Au$_2$MgF$_8$ (C2/m), free-standing 2D crystal, 1 layer by HSE06+D3 → cleavage energy E$_{cl}$ 0.27 J/m²
4H-PbI$_2$, free-standing 2D crystal, 4 layers by PET-OMAD-S+D3(BJ) (machine-learned potential) → cleavage energy E$_{cl}$ 0.35 J/m²
Sn$_2$MnO$_2$Cl$_2$ (C2/m), free-standing 2D crystal, 1 layer by rVV10 (remark: not the ground state) → cleavage energy E$_{cl}$ 0.38 J/m²
InClBr2 (P1), sheet, 1 layer by PET-MAD-S 1.6+D3(BJ) (machine-learned potential) → cleavage energy E$_{cl}$ 0.20 J/m²
CeH₂P₂O₆ (P3̄m1), 2D slab, 3-layer by MACE-MPA-0+D3(BJ) (machine-learned potential) → cleavage energy E$_{cl}$ 0.35 J/m²
Sn$_2$O$_3$ (R$\bar{3}$), free-standing 2D crystal, 2 layers by r2SCAN+rVV10 → cleavage energy E$_{cl}$ 0.26 J/m²
TaSiTe (P4/nmm), free-standing 2D crystal, 3 layers by rVV10 → cleavage energy E$_{cl}$ 0.53 J/m²
MgCdI4 (P2/m), sheet, 2 layers by DFT (LDA) → cleavage energy E$_{cl}$ 0.18 J/m²
SnMgGe$_2$O$_6$ (R3), free-standing 2D crystal, 3 layers by r2SCAN+rVV10 (remark: doubtful) → cleavage energy E$_{cl}$ 0.15 J/m²
CaOBr (C2/m), sheet, 3 layers by MACE-MPA-0+D3(BJ) (machine-learned potential) → cleavage energy E$_{cl}$ 0.17 J/m²
SiAsS (P-1), sheet, 1 layer by rev-vdW-DF2 → cleavage energy E$_{cl}$ 0.29 J/m²
ZrHf$_2$S$_4$Se$_2$ (C2), free-standing 2D crystal, 3 layers by HSE06+D3 → cleavage energy E$_{cl}$ 0.25 J/m²
ordered SnS$_{1.2}$Se$_{0.8}$ (C2/m), free-standing 2D crystal, 2 layers by rVV10 → cleavage energy E$_{cl}$ 0.38 J/m²
WTaS$_2$Se$_2$ (Cm), free-standing 2D crystal, 1 layer by r2SCAN+D3(BJ) → cleavage energy E$_{cl}$ 0.50 J/m²
RuS (P4/nmm), sheet, 1 layer by r2SCAN+rVV10+SOC → cleavage energy E$_{cl}$ 0.43 J/m²
CdSn2S3 (Imm2), sheet, 1 layer by DFT (LDA) (remark: doubtful: it relaxed to a cell whose proportions differ from the given one's by over 8%) → cleavage energy E$_{cl}$ 0.61 J/m²